First-principles data

ordered In₀.₂Ga₀.₈P₀.₆Sb₀.₄ (R3m), on the lattice of InGa4As3Sb2
functional: PBEsol
remark: without LO-TO splitting
ω_max(Γ): 329 1/cm

Hf₃Sb (Pm3̄m)
functional: BEEF-vdW
remark: without LO-TO splitting
ω_max(Γ): 155 1/cm

MgAl₂HfO₆ (R3), on the lattice of MgGa2HfO6
functional: PBEsol
remark: without LO-TO splitting
ω_max(Γ): 636 1/cm

HfZrAg (P4/nmm)
functional: r2SCAN
remark: without LO-TO splitting
ω_max(Γ): 180 1/cm